Simulation summary

[rev-vdW-DF2] clean Ni(111) single-crystal surface, ordered monolayer of the phosphonic acid C10H6F17O3P (R-PO(OH)2 → RPO3H* + ½ H2, R = 1H,1H,2H,2H-perfluorodecyl), 2.4 molecules per nm², 1 per cell (remark: not checked against measurements; uncertain by about 0.2 μB): coating-induced spin moment change of the ferromagnetic slab = 0.2 μB per molecule
[r²SCAN + harmonic transition-state theory] a regular Hf-O bond near the interface of orthorhombic Hf0.5Zr0.5O2(100) on amorphous Al2O3, 0.0 Å into the amorphous Al2O3 from interface 1, total charge 0, reaction: among the atoms of Hf-O + H2O, a step that breaks Al-O, Al-O, Al-O and O-H and forms Zr-O, Hf-O, Al-O, Al-O, Al-O and O-H (remark: one path at one site in one model; a more direct path may be much lower; only H's modes are counted, with one too many at the saddle; no tunnelling; not checked against measurements): hydrogen-to-deuterium isotope effect on the forward reaction rate at 125 °C = 1.1, hydrogen-to-deuterium isotope effect on the forward reaction rate at 400 °C = 1.0, kinetic isotope effect on the reverse rate constant, k_H/k_D, at 125 °C = 1.0, kinetic isotope effect on the reverse rate constant, k_H/k_D, at 400 °C = 1.0
[LAK on r²SCAN geometries] a-Ga-Zn-O (cation ratio Ga:Zn = 2:1), Zn atom (bonded to 4 O at 1.93 to 2.09 Å), defect-free, quenched sample 5 (remark: such values missed their lab check; a learned potential made the glass): ⁶⁷Zn quadrupole coupling C_Q (eQV_zz/h) = 24.2 MHz
[LAK with a full core hole on r²SCAN geometries] amorphous In-Ga oxide (In:Ga = 1:5), O atom (of a hydroxyl; neighbours Ga at 1.84 Å (which has 4 O), Ga at 1.89 Å (5 O); H at 1.027 Å; 1.03 Å from the defect) at interstitial H (charge +1; as a hydroxyl; nearest metals Ga at 2.3 Å, Ga at 2.5 Å, In at 2.8 Å, Ga at 2.8 Å and In at 3.3 Å), 1 eV broadening, energy scale calibrated to ZnO's measured peak (remark: such values missed their lab check; a learned potential made the glass; includes a lasting rearrangement of the glass): oxygen K-edge XAS onset (0.25 Mb cross-section threshold) = 533.41 eV, center of gravity of the O K-edge absorption from 528 to 548 eV = 539.96 eV, E_peak (O K-edge XAS, peak 1 of 2) = 535.8 eV, energy of the 2nd of 2 peaks in the O K-edge XANES = 539.7 eV
[PBEsol on HSE06 geometries] sapphire (alumina), Ca(Al) defect, charge +1, spin 1, about C1 symmetry, nucleus: O with 3 Al at 1.87 to 1.96 Å, 1 O at 2.13 Å and 1 Ca at 2.16 Å, 2.13 Å from the atom with the most spin: ¹⁷O isotropic hyperfine coupling constant = -21.1 MHz, A_dip(¹⁷O) (A∥ = A_iso + 2A_dip) = -30.9 MHz, C_Q(¹⁷O) = -5.22 MHz, spin density integrated over the atom's Voronoi cell = 0.383 electrons
[PBEsol on r²SCAN+rVV10 geometries] antipolar o-Hf0.5Zr0.5O2 (010) film (Pbca, freestanding, 6 cation layers thick), indexed on a 10.0 × 5.2 × 5.1 Å cell, Hf and Zr in alternate planes, bare (remark: not checked against measurements; it may have no barrier to the lower form; only metastable): surface energy σ (mean of both faces) = 1.70 J/m2, energy difference E − E_m (m: bulk monoclinic P21/c phase) = 489.0 meV per cation, absolute vacuum-level difference between the two surfaces = 0.81 eV
[rev-vdW-DF2] (ethylcyclopentadienyl)(cyclo[CCH2CH2CHCHCH2CH2CH])Rh fragment on Rh(100) (remark: this method missed its lab check; an adsorbate's ring lies on the surface, and has nearly left its metal; some starts fell apart, so it may be short-lived): ΔE_f (vs. Rh(s), CH4(g), H2(g)) = 11.41 eV
[r²SCAN+rVV10] hydrogenated amorphous silicon carbonitride (SiCN:H) with 21% H (modelled as Si46N32C26H28), reaction Si-N + H2 → Si-H + H-N of one molecule with one Si-N bond, at one 1.87 Å bond picked for a low transition state, with the attacked Si bonded to 3 N and 1 C, and the leaving N to 3 Si at angles of 108° and 133° to the bond (remark: barely checked against measurements; the glass is a bond-switching model; this glass's gap and easiest reactions may be those of defects; probably about 0.2 eV too low, to judge by coupled cluster on molecules): energy of the transition state with respect to the separated reactants (free molecule and glass) = 1.19 eV, E_act with respect to the molecule's most favorable state next to the bond = 0.19 eV